IrV5 in Cmmm, #65
functional: MACE-MPA-0 (machine-learned potential)
bulk modulus B0: 219 GPa

Na2HOBr in P21/m, #11
functional: PBEsol
bulk modulus B0: 26 GPa

TiNbN2 in Pmc21, #26
functional: PBEsol
bulk modulus B0: 301 GPa

Na2LaBiS4 in P2/m
functional: PET-OMat-S (machine-learned potential)
bulk modulus B0: 39 GPa

InPd in R-3m, #166
functional: r2SCAN
bulk modulus B0: 134 GPa

Cs4K2Rb2SeS3 in Fmm2
functional: PBEsol
bulk modulus B0: 16 GPa

Sb2OSe2 in C2/m
functional: rVV10
bulk modulus B0: 29 GPa

Ti2Nb2TaN5 in P3m1, #156
functional: PBEsol
bulk modulus B0: 314 GPa

Ba2CdSbO6 in Fm-3m
functional: PBEsol
bulk modulus B0: 98 GPa

Sc2GeS in P63/mmc
functional: HISS
bulk modulus B0: 87 GPa

Ti2ZrS5Se in Cm, #8
functional: rVV10
bulk modulus B0: 39 GPa

Hf3GeC in Cmcm, #63
functional: MACE-MPA-0 (machine-learned potential)
bulk modulus B0: 164 GPa

NiMo2Ti3 in P4/mmm, #123
functional: PBEsol
bulk modulus B0: 180 GPa

ordered CaAuAs0.5P0.5 in P3m1, #156
functional: PBEsol
bulk modulus B0: 70 GPa

Al2Na2OSe3 in C2, #5
functional: PBEsol
bulk modulus B0: 34 GPa

Ca3SeTe2 in P-3m1, #164
functional: MACE-MPA-0 (machine-learned potential)
bulk modulus B0: 38 GPa